1. Nb2Pt3 (Immm), (001) surface, 21.2 Å film: rev-vdW-DF2 density of states within about 0.2 eV of the Fermi level 0.895 states/eV per atom